First-principles data

* incoming C atom adsorbed on Rh(111) with 5.0 CH3C per nm² already on the surface, 1.01 nm² cell: rev-vdW-DF2 shortest C–Rh bond length between adsorbate and surface 1.87 angstrom